Calculated properties

r2SCAN with semicore states run on amorphous InGaZnO4 of low density (4.75 g/cm³), In atom (bonded to 5 O at 2.08 to 2.13 Å), defect-free, quenched sample 7 (remark: such values missed their lab check, which had only other elements; a learned potential made the glass) finished: ¹¹⁵In quadrupolar coupling constant C_Q = 139 MHz